GaAlNP (Pmm2, orthorhombic) (+2% biaxial strain in the (001) plane) was studied in GGA-PBE (remark: doubtful), where its D(E) averaged from about 0.2 eV below to about 0.2 eV above EF equals 0.018 states/eV per atom. WVS4 (P-6m2, hexagonal) was studied in GGA-PBEsol, where its D(E) averaged from about 0.2 eV below to about 0.2 eV above EF equals 0.330 states/eV per atom, its spin polarization near EF equals -34.40 % and its maximum atom-resolved spin moment equals 0.772 μ_B. ZnGePAs (R3m, rhombohedral) (+2% biaxial strain in the (0001) plane, other dimensions held) was studied in vdW-DF-cx, where its D(E) averaged from about 0.2 eV below to about 0.2 eV above EF equals 0.235 states/eV per atom and its average electron speed at the Fermi level equals 4.197 10⁵ m/s. Heusler Co2MnSi was studied in LDA (remark: doubtful), where its D(E) averaged from about 0.2 eV below to about 0.2 eV above EF equals 0.421 states/eV per atom and its spin polarization near EF equals 41.01 %. FeTi2S4 (C2/m) was studied in AM05, where its D(E) averaged from about 0.2 eV below to about 0.2 eV above EF equals 0.545 states/eV per atom. AuCu3-type LaPd3 was studied in PBEsol+SOC, where its D(E) averaged from about 0.2 eV below to about 0.2 eV above EF equals 0.253 states/eV per atom and its average electron speed at the Fermi level equals 7.214 10⁵ m/s. Within GGA-PBEsol, Hf3ZrN4 (Cmmm, orthorhombic) is found to have a D(E) averaged from about 0.2 eV below to about 0.2 eV above EF of 0.319 states/eV per atom, a VRH shear modulus G of 163.1 GPa, a modulus of elasticity (Hill average) of 409.7 GPa, a Poisson's ratio (Voigt–Reuss–Hill average) of 0.256, a longitudinal wave velocity of the polycrystalline aggregate of 6.355 km/s and a polycrystalline transverse sound velocity of 3.639 km/s. BeAu (Pm-3m, cubic) was studied in PW91, where its D(E) averaged from about 0.2 eV below to about 0.2 eV above EF equals 0.235 states/eV per atom and its average electron speed at the Fermi level equals 12.81 10⁵ m/s. SnMoS2Se2 (P3m1, trigonal) (+1.6% biaxial strain in the (0001) plane) was studied in optB86b-vdW, where its D(E) averaged from about 0.2 eV below to about 0.2 eV above EF equals 0.236 states/eV per atom. Within GGA-PBEsol, BaSrRu2O6 (Imm2) (+3% uniaxial strain along [010], other dimensions held) is found to have a D(E) averaged from about 0.2 eV below to about 0.2 eV above EF of 0.506 states/eV per atom, a spin polarization near EF of -18.42 %, a maximum atom-resolved spin moment of 1.172 μ_B, a strain-induced change in total energy of 9.510 meV per atom and an applied uniaxial stress (σ > 0 for tension) of 8.110 GPa. RuCoPtCu (P4mm, tetragonal) was studied in GGA-PBE, where its D(E) averaged from about 0.2 eV below to about 0.2 eV above EF equals 0.915 states/eV per atom, its average electron speed at the Fermi level equals 2.965 10⁵ m/s and its maximum atom-resolved spin moment equals 0.000 μ_B. Within revTPSS, CoFe3B4 (Pm) (-3.6% biaxial strain in the (010) plane) is found to have a D(E) averaged from about 0.2 eV below to about 0.2 eV above EF of 0.660 states/eV per atom, a spin polarization near EF of -74.03 % and a maximum atom-resolved spin moment of 1.156 μ_B. Au2ClBr (Amm2, orthorhombic) was studied in GGA-PBEsol, where its D(E) averaged from about 0.2 eV below to about 0.2 eV above EF equals 0.202 states/eV per atom and its average electron speed at the Fermi level equals 3.654 10⁵ m/s. IrCoAl2 (P4/mmm) was studied in GGA-PBEsol, where its D(E) averaged from about 0.2 eV below to about 0.2 eV above EF equals 0.303 states/eV per atom, its average electron speed at the Fermi level equals 4.103 10⁵ m/s, its spin polarization near EF equals 17.93 % and its maximum atom-resolved spin moment equals 0.268 μ_B. Mg2CdPb (Pmm2, orthorhombic) (-3% biaxial strain in the (100) plane) was studied in TPSS (remark: doubtful: the k-mesh, or the interpolation on it, may be too coarse), where its D(E) averaged from about 0.2 eV below to about 0.2 eV above EF equals 0.401 states/eV per atom and its average electron speed at the Fermi level equals 9.459 10⁵ m/s. Within rev-vdW-DF2, PtCrSTe (R3m, rhombohedral) is found to have a D(E) averaged from about 0.2 eV below to about 0.2 eV above EF of 0.501 states/eV per atom, an average electron speed at the Fermi level of 3.720 10⁵ m/s, a spin polarization near EF of 65.42 % and a maximum atom-resolved spin moment of 2.563 μ_B.